Compound & Space group & System & Method & Result \\
\hline
C$_4$H$_{10}$N$_4$O$_2$ & P2$_1$/c, #14 & strained +1.8% in shear between [010] and [001] & HSE06+D3 & calculated minimum vertical band gap 5.890 eV; elastic strain energy 0.044 meV per atom; shearing stress (τ) 0.185 GPa \\
potassium niobium oxide K$_3$NbO$_4$ & I-42m, #121 & - & hybrid DFT (HSE06) & calculated minimum vertical band gap 5.121 eV; G$_H$ 11.71 GPa; Hill-averaged Young's modulus 31.51 GPa; elastic stiffness constant C$_{11}$ 46.54 GPa; elastic stiffness constant C$_{12}$ 25.93 GPa; elastic stiffness constant C$_{13}$ 29.42 GPa \\